Q: What does r2SCAN, from the optical spectrum give for orthorhombic Hf₅Rh₂In₄ intermetallic (Pbam)?
A: The ħω_p (Drude) is 2.73 eV.

Q: What does r2SCAN+U give for rhombohedral Mg₃Ni₃MnO₈ (magnesium nickel manganese oxide) (R3̄m)?
A: The B0 is 167 GPa.

Task: estimate the DFT (r2SCAN) result for the (10-12) surface of hexagonal Co2Ge (P63/mmc) (remark: perhaps lowered by a distortion).
Answer: surface energy γ 1.4 J m-2

Q: What does DFT (r2SCAN) give for orthorhombic BaIn₂Sb₄ (barium indium antimonide) (Pnma)?
A: The εs is 34.

Q: What does Boltzmann equation in r2SCAN, with W's mass set to 24.3 give for orthorhombic Mg₃WN₄ (magnesium tungsten nitride) (Pmn2₁) (temperature: 300, mass of: W, mass: 24.3)?
A: The r2SCAN Boltzmann-transport lattice thermal conductivity κ_lat at 300 K, averaged over x, y and z, with the mass of one element artificially changed is 43.88 W/m·K, the lattice thermal conductivity along the most conductive direction at 300 K (BTE, r2SCAN, atomic mass of one element changed) is 47.23 W/m·K, the r2SCAN BTE phonon thermal conductivity κph in the direction of poorest heat conduction at 300 K, with one element assigned a different mass is 40.05 W/m·K, the lattice thermal conductivity anisotropy κ_max/κ_min at 300 K with one element's mass changed (BTE, r2SCAN) is 1.18, the mean phonon thermal conductivity of the isotopically pure crystal at 300 K from the Boltzmann transport equation in r2SCAN, with the mass of one element altered is 46.42 W/m·K and the mean phonon Γ/ω at 300 K (r2SCAN BTE, atomic mass of one species altered) is 0.60 %.

Q: What does r2SCAN+rVV10 give for orthorhombic LaSe₂ (lanthanum selenide) (Immm)?
A: The net spin moment is 0.0 μB per atom.

Task: estimate the r2SCAN+rVV10 result for tetragonal Ti₃Te₂ (titanium telluride) (I4/mmm).
Answer: hyperbolic bandwidth 0.00 eV, chroma 6, L* value 72, redness (a*) 6, b* value 1 and minimum ħω_p over polarizations 0.93 eV

Task: estimate the hybrid DFT (HSE06) result for GaTiTaO6 (P42nm).
Answer: heat of formation -2.7 eV atom⁻¹

Q: What does HSEsol give for orthorhombic CsErZnTe₃ (cesium erbium zinc telluride) (Cmcm)?
A: The density is 5.94 g/cc and the energy above the convex hull of competing phases is -21 meV per atom.
Experimentally, it has a density of 5.916 g/cm³ (orthorhombic, 153 K, calculated from X-ray cell).

Task: estimate the DFT (r2SCAN) result for monoclinic Ge₂MoO₅ (P2₁/c).
Answer: B0 15 GPa

Task: estimate the a model fitted to full electron-phonon transport (PBEsol, on bands fitted to HSE06's, with spin-orbit coupling) result for Al2GeSe (I-42d) (remark: not converged).
Answer: peak directionally averaged thermoelectric power factor for holes, predicted by a model fit to full matrix elements 18 μW/(cm K²)

Q: What does DFT (r2SCAN) give for the (112) facet of tetragonal SrCu₂Si₂ (strontium copper silicide) (I4/mmm)?
A: The surface energy γ is 1.0 J m-2.

Q: What does r2SCAN+rVV10 give for orthorhombic Dy₂Se₂S (Pnma)?
A: The density is 7.30 g/cc and the energy above the convex hull of competing phases is 29 meV per atom.

Q: What does r2SCANh give for triclinic CuV₂O₆ (copper vanadium oxide) (P1̄)?
A: The average volume per atom is 12 Å3/atom.

Task: estimate the DFT (r2SCAN) result for the (041) facet of orthorhombic KZnScTe₃ (potassium zinc scandium telluride) (Cmcm) (remark: perhaps lowered by a distortion).
Answer: surface energy γ 0.3 J m-2

Task: estimate the r2SCAN+U, with HSE06's ε∞ result for CaLaCrTiO6 (Pc).
Answer: εs 28

Q: What does DFT (r2SCAN) give for beta-NaAlO₂?
A: The average volume per atom is 12 Å3/atom.

Task: estimate the anisotropic Eliashberg theory in r2SCAN result for tetragonal Zr₄GaP (zirconium gallium phosphide) (P4/mcc).
Answer: superconducting transition temperature from anisotropic Eliashberg theory in r2SCAN, including any correction for spin-orbit coupling 0.0 K

Q: What does an independent-particle absorption spectrum (r2SCAN, shifted to HSE06's gap) give for orthorhombic BaTi₂O₅ (barium titanium oxide) (Pnma) (gap: HSE06, wavelength: 589, thickness: 500)?
A: The calculated blueshift of the optical absorption onset from the electronic band gap is 0.31 eV, the real refractive index (589 nm) is 2.09 and the birefringence Δn at 589 nm is 0.107.

Q: What does DFT (r2SCAN) give for cubic AgAuCd₂ intermetallic (Fm3̄m)?
A: The heat of formation is -0.2 eV atom⁻¹.

Task: estimate the DFT (r2SCAN) result for the (331) facet of cubic Ni₇Zn₆Ge₂ (nickel zinc germanide) (Fd3̄m) (ISPIN = 1).
Answer: surface energy γ 1.6 J m-2

Q: What does DFT (r2SCAN) give for the (101̄0) facet of hexagonal YGa₃ intermetallic (P6₃/mmc)?
A: The WF is 3.2 eV.

Q: What does DFT-PBEsol give for the (011̄2) facet of rhombohedral Zr₃O (zirconium oxide) (R3̄c)?
A: The surface energy γ is 2.0 J m-2.

Task: estimate the DFT (r2SCAN) result for hexagonal Mg₂RuSi (magnesium ruthenium silicide) (P6₃/mmc) (spin-orbit: if heavy).
Answer: r2SCAN resistivity of a square wire of width 8 nm at 300 K, including any spin-orbit correction 40.4 μΩ cm

Task: estimate the G0W0 from r2SCAN result for orthorhombic CdAlSbS (Pmn2₁).
Answer: calculated minimum direct gap minus fundamental gap from G0W0, excluding exciton binding 0.02 eV

Q: What does the Bethe-Salpeter equation (on r2SCAN's bands, from G0W0's gap) give for InGa3O6 (P-1)?
A: The calculated lowest dipole-allowed excitonic transition energy (using the G_0W_0 gap) is 4.24 eV.

Q: What does perturbation theory (r2SCAN) give for SiTeS (Pbcm) (temperature: 600, bands: hse06, carriers: electrons, doping: 19)?
A: The electronic contribution to the dielectric constant as entered in AMSET is 4.9.

Q: What does DFT (r2SCAN) give for the orthorhombic Ba₄Ag₃Mn₂O₄Se₄(001) surface (Ibam)?
A: The surface energy γ is 0.6 J m-2.

Q: What does HSE06+D3 give for monoclinic GaAl₂P₃ (gallium aluminum phosphide) (Cc)?
A: The average volume per atom is 20 Å3/atom.

Task: estimate the r2SCAN+rVV10 result for the tetragonal AgAlSiTe₄(100) surface (I4̄).
Answer: surface energy γ 0.6 J m-2

Task: estimate the r2SCAN+rVV10 result for the (321) surface of In4Se (I4/m).
Answer: WF 4.1 eV

Task: estimate the DFT-PBEsol result for cubic GdCu₆O₈I (Fm3̄m) (temperature: 300) (remark: without scattering by electrons or spins; metallic, and in good metals electrons carry most of the heat; the lattice part leaves out scattering by electrons, so may be too high).
Answer: largest eigenvalue of the κl tensor at 300 K (Peierls–Boltzmann equation, DFT-PBEsol) 11.22 W/m·K, average lattice thermal conductivity of the isotopically pure crystal at 300 K (BTE, PBEsol) 11.43 W/m·K, κ_lat (a axis, 300 K, PBEsol BTE) 11.22 W/m·K, b-axis lattice thermal conductivity κ_lat at 300 K (PBEsol, phonon BTE) 11.22 W/m·K and c-axis lattice thermal conductivity at 300 K (BTE, PBEsol) 11.22 W/m·K